Simulation summary

Within r²SCAN, a neutral interstitial H atom (H$_\text{i}$) in orthorhombic Zr$_{5}$Ge$_{3}$ in Fmmm (32-atom supercell) is found to have a density of electronic states g(E) within roughly 0.4 eV on either side of the Fermi level of 0.813 states/eV per atom.
the orthorhombic ScIn$_{3}$AlN$_{5}$ (100) surface in Imm2 (3.4 Å slab) was studied in r²SCAN, where its surface energy σ equals 1.13 J/m^2.
Within r2SCAN-L, the monoclinic NbV$_{2}$Ga$_{2}$ (001) surface in C2/m (14.5 Å slab) is found to have a calculated bandgap of 0.00 eV.
Within r²SCAN, a neutral O vacancy (site 1 of 2) in LiFeTi2O6 in R3 (40-atom cell) (remark: not the ground state) is found to have an average outward relaxation of the first-neighbor shell around the defect of 0.191 Å and a largest displacement of a host atom of 0.384 Å.
the triclinic Na$_{3}$LiWO$_{5}$ (001) surface in P$\bar{1}$ (14.1 Å slab) was studied in r²SCAN, where its VBM depth below vacuum equals 4.97 eV.
Within optB88-vdW, TaNi3 in R-3m (remark: doubtful: it includes the strain energy of another functional's geometry) is found to have a formation energy from the elements of -0.34 eV/atom.
hexagonal SrCa$_{5}$Se$_{6}$ in P$\bar{6}$2m was studied in GGA-PBEsol, where its mean atomic volume equals 26.4 Å3/atom.
Within GGA-PBEsol, the (010) surface of Ba2GeO2S2 in P21/m (15.3 Å film) is found to have a calculated direct gap E$_{g}$,dir of 2.928 eV.